Simulation summary

[r2SCAN meta-GGA] Ba6Au5 (space group Immm, #71): calculated band gap in the presence of spin-orbit coupling = 0.00 eV
[r2SCAN meta-GGA] Na3PO4 (space group Pmn21, #31): effective mass of electrons = 0.53 m₀
[r2SCAN+U] Zn2Mn(AsO4)2 (space group P-1, #2): effective mass of electrons = 0.37 m₀
[r2SCAN meta-GGA] Hf2SnP (space group P63/mmc, #194): mean imaginary part of the interband dielectric function from 800 to 2500 nm = 27
[r2SCAN + spin-orbit coupling] ZnGaF5 (space group Immm, #71): energy separation of the spin-split valence bands = 0.00 meV, spin-splitting parameter α of the valence band = 0.00 eV Å, energy separation of the spin-split conduction bands = 0.00 meV, spin-splitting coefficient α for conduction electrons = 0.00 eV Å
[r2SCAN+U] AgMnO2 (space group C2/m): highest spin moment in any atom-centred sphere = 3.35 μ_B
[r2SCAN meta-GGA] Sc6NiTe2 (space group P-62m, #189): magnetisation μ_0M = 0.041 T, spin polarization ratio at the Fermi level = -19 %
[r2SCAN meta-GGA] MgTiPdIn (space group P4mm, #99): electric field gradient V_zz at Mg = 0.20 ×10²¹ V/m², electric field gradient asymmetry η at the magnesium nucleus = 0.00, abs(C_Q) for Mg = 0.953 MHz, highest zero-field quadrupole resonance frequency of the Mg nuclei = 0.286 MHz, electric field gradient V_zz at Ti = 1.08 ×10²¹ V/m², electric field gradient asymmetry η at the titanium nucleus = 0.00
[r2SCAN+rVV10] K3ErTm2Se6 (space group C2/m, #12): hole eff. mass (b direction) = 0.50 m₀, m_h* along a = 0.50 m₀, out-of-plane hole effective mass (⊥ ab) = 3.1 m₀
[r2SCAN+rVV10 shifted to the HSE06 gap] Rb2KCl3 (space group Immm, #71): photon energy at which the direct absorption coefficient reaches 1 μm⁻¹ = 6.42 eV, calculated E_onset − E_g = 0.02 eV, photon energy at which the direct absorption coefficient reaches 10 μm⁻¹ = 7.18 eV, direct absorption coefficient at 589 nm = 0.00 per μm, maximum theoretical PV efficiency for a 0.5-micrometer-thick absorber (direct absorption only) = 0.0 %
[r2SCAN+U] Fe2OF3 (space group Amm2, #38): nearest-neighbour Fe–O distance = 1.90 Å, nearest-neighbour Fe–F distance = 1.98 Å
[r2SCAN meta-GGA] VFeRhZn (space group F-43m, #216): calculated bandgap = 0.00 eV